First-principles data

## unsupported 8-cation-layer ZrO2 (110) slab cleaved from the monoclinic P21/c phase, at +3% biaxial strain, bare
one-shot HSE06 on r2SCAN+rVV10 orbitals and geometries results
remark: not checked against measurements
E_surf (mean of both faces, relative to the equally strained crystal): 1.29 J/m²
energy difference ΔE relative to the undeformed monoclinic (P21/c) bulk crystal: 473.9 meV per cation
E_rel of the parent bulk at equal strain (ref. unstrained bulk m-phase, P21/c): 61.3 meV per cation